Computed values

C19H13ClO2 [P21] / r2SCAN+rVV10 / calculated E$_{g}$ 2.75 eV
Cl7 K1 Mo2 O2 [C2/c] / r2SCAN+U+rVV10 / calculated E$_{g}$ 2.55 eV
Cr1 Hf1 N2 [I4$_{1}$/amd] / r²SCAN / calculated E$_{g}$ 0.00 eV
Ag1 Au7 Ga2 Sn2 [I4/mmm] / r²SCAN / calculated E$_{g}$ 0.00 eV
Ca1 Li4 P2 [R$\bar{3}$m] / HSE06 / calculated E$_{g}$ 1.74 eV
B4 Hf1 Ni4 [P4$_{2}$/nmc] / r²SCAN / calculated E$_{g}$ 0.00 eV
Br2 Cl1 Gd1 [C2/m] / HSE06 / calculated E$_{g}$ 5.00 eV
V5Mo4Cr2 [P-1] / r²SCAN / calculated E$_{g}$ 0.00 eV
Fe3 P2 Pd1 [Pmc2$_{1}$] / HSE06 / calculated E$_{g}$ 0.00 eV
Dy1 F8 Na1 Sr2 [I$\bar{4}$m2] / HSE06 (remark: 4f levels left out) / calculated E$_{g}$ 8.95 eV
Ca2 Fe6 P5 [I4/mmm] / r²SCAN / calculated E$_{g}$ 0.00 eV
Ga1 Te3 Y4 [Cmmm] / r2SCAN+rVV10 / calculated E$_{g}$ 0.00 eV